Simulation summary

compound & system & method & H-N distance (bond that the reaction forms) [Å] & H-N Mayer bond order (bond that the reaction forms) \\
\hline
an intermediate of the gas-phase protolysis SiH(N(CH3)2)3 + HI → SiHI(N(CH3)2)2 + HN(CH3)2 & singlet, whose only reacting bonds are the old Si-N and the new H-N & ωB97X-D3(BJ) & 1.08 & 0.71 \\